Calculated properties

* TiMo [Cmmm], neutral vacancy on the Ti sublattice ($\mathrm{V_{Ti}}$), supercell size: 32 atoms: DFT-LDA (remark: doubtful: a label or description may not fit the structure that was computed) mean outward displacement of first-shell atoms from the defect site -0.033 Å
* cubic perovskite BaZrO$_{3}$, neutral vacancy on the Zr sublattice ($\mathrm{V_{Zr}}$), supercell size: 40 atoms: DFT (PBE) mean outward displacement of first-shell atoms from the defect site 0.099 Å, largest displacement of a host atom 0.141 Å
* ScInN$_{2}$ [P4/mmm], neutral vacancy on the N sublattice ($\mathrm{V_{N}}$) (next to 4 In and 2 Sc), supercell size: 32 atoms: DFT (PBE) mean outward displacement of first-shell atoms from the defect site 0.025 Å, largest displacement of a host atom 0.152 Å
* Zn$_{2}$Cd$_{3}$S$_{4}$Te [I$\bar{4}$m2], neutral Te antisite on the Zn site ($\mathrm{Te_{Zn}}$), supercell size: 30 atoms: DFT (PBEsol) mean outward displacement of first-shell atoms from the defect site 0.337 Å, largest displacement of a host atom 0.445 Å
* NbMoSSe$_{3}$ [P3m1], neutral vacancy on the S sublattice ($\mathrm{V_{S}}$), supercell size: 24 atoms: PBE+D3(BJ) mean outward displacement of first-shell atoms from the defect site 0.154 Å, largest displacement of a host atom 0.276 Å
* ZrTiPd$_{2}$Si$_{4}$ [Pm], neutral vacancy on the Si sublattice ($\mathrm{V_{Si}}$) (site 2 of 4), supercell size: 32 atoms: DFT (PBEsol) mean outward displacement of first-shell atoms from the defect site -0.071 Å, largest displacement of a host atom 0.464 Å
* Zr$_{3}$Si$_{3}$N$_{8}$ [R3], neutral vacancy on the Si sublattice ($\mathrm{V_{Si}}$), supercell size: 28 atoms: r2SCAN meta-GGA mean outward displacement of first-shell atoms from the defect site 0.471 Å, largest displacement of a host atom 0.934 Å
* LaYTa$_{2}$O$_{8}$ [C2], neutral Y antisite on the Ta site ($\mathrm{Y_{Ta}}$) (site 2 of 2), supercell size: 24 atoms: DFT-LDA mean outward displacement of first-shell atoms from the defect site 0.261 Å, largest displacement of a host atom 0.360 Å
* TaWMoN$_{3}$ [Pmn2$_{1}$], neutral vacancy on the Mo sublattice ($\mathrm{V_{Mo}}$), supercell size: 24 atoms: DFT (PBEsol) mean outward displacement of first-shell atoms from the defect site 0.033 Å, largest displacement of a host atom 0.084 Å
* PtAg$_{3}$ [Pm$\bar{3}$m], neutral vacancy on the Ag sublattice ($\mathrm{V_{Ag}}$), supercell size: 32 atoms: DFT (PBEsol) mean outward displacement of first-shell atoms from the defect site -0.039 Å, largest displacement of a host atom 0.071 Å
* WMoSSe$_{3}$ [P3m1], neutral vacancy on the Mo sublattice ($\mathrm{V_{Mo}}$), 24-atom supercell at -2% (0001) epitaxial strain: PBE+D3(BJ) mean outward displacement of first-shell atoms from the defect site -0.097 Å, largest displacement of a host atom 0.105 Å
* Ga$_{6}$N$_{3}$P$_{2}$As [P1], neutral vacancy on the Ga sublattice ($\mathrm{V_{Ga}}$) (site 5 of 6), supercell size: 24 atoms: DFT (PBEsol) mean outward displacement of first-shell atoms from the defect site -0.083 Å, largest displacement of a host atom 1.986 Å
* LiCoAs [P4/nmm], neutral As antisite on the Co site ($\mathrm{As_{Co}}$), supercell size: 24 atoms: r2SCAN meta-GGA mean outward displacement of first-shell atoms from the defect site 0.077 Å, largest displacement of a host atom 0.345 Å
* Ge$_{2}$As$_{2}$Te$_{5}$ [P$\bar{3}$m1], neutral Te antisite on the As site ($\mathrm{Te_{As}}$), supercell size: 36 atoms: rev-vdW-DF2 mean outward displacement of first-shell atoms from the defect site 0.136 Å, largest displacement of a host atom 0.190 Å
* Ge$_{3}$Si$_{11}$ [Cm], neutral vacancy on the Si sublattice ($\mathrm{V_{Si}}$) (site 10 of 11), supercell size: 56 atoms: r2SCAN meta-GGA mean outward displacement of first-shell atoms from the defect site -0.221 Å, largest displacement of a host atom 0.414 Å
* Cd$_{2}$P$_{2}$O$_{7}$ [C2/m], neutral vacancy on the O sublattice ($\mathrm{V_{O}}$) (site 1 of 3), supercell size: 33 atoms: DFT (PBE) mean outward displacement of first-shell atoms from the defect site -0.189 Å, largest displacement of a host atom 0.191 Å
* Ga$_{4}$Al$_{3}$As$_{7}$ [R3m], neutral Ga antisite on the As site ($\mathrm{Ga_{As}}$) (site 6 of 7), supercell size: 56 atoms: r2SCAN meta-GGA mean outward displacement of first-shell atoms from the defect site 0.048 Å, largest displacement of a host atom 0.093 Å
* Ga8P3As3Sb2 [Pm], neutral As-on-Ga antisite (site 2 of 8), 32-atom cell: r2SCAN meta-GGA mean outward displacement of first-shell atoms from the defect site 0.086 Å, largest displacement of a host atom 0.127 Å
* YCu2 [Imma], neutral Y vacancy, 24-atom cell: DFT (PBEsol) mean outward displacement of first-shell atoms from the defect site -0.030 Å, largest displacement of a host atom 0.158 Å
* WMoCSi [P3m1], neutral vacancy on the W sublattice ($\mathrm{V_{W}}$), supercell size: 36 atoms: DFT (PBEsol) mean outward displacement of first-shell atoms from the defect site 0.086 Å, largest displacement of a host atom 0.168 Å
* Ga$_{4}$AlAs$_{5}$ [R3m], neutral vacancy on the Ga sublattice ($\mathrm{V_{Ga}}$) (site 4 of 4), supercell size: 40 atoms: r2SCAN meta-GGA mean outward displacement of first-shell atoms from the defect site -0.134 Å, largest displacement of a host atom 0.154 Å
* CuAl2-type AgIn$_{2}$, neutral vacancy on the Ag sublattice ($\mathrm{V_{Ag}}$), supercell size: 24 atoms: DFT (PBE) mean outward displacement of first-shell atoms from the defect site -0.097 Å, largest displacement of a host atom 0.108 Å
* HfNbC$_{2}$ [P4/mmm], neutral vacancy on the Nb sublattice ($\mathrm{V_{Nb}}$), supercell size: 32 atoms: DFT (PBEsol) mean outward displacement of first-shell atoms from the defect site 0.094 Å, largest displacement of a host atom 0.126 Å
* GdH$_{3}$O$_{3}$ [P6$_{3}$/m], neutral vacancy on the O sublattice ($\mathrm{V_{O}}$), supercell size: 28 atoms: DFT (PBE) mean outward displacement of first-shell atoms from the defect site -1.007 Å, largest displacement of a host atom 1.007 Å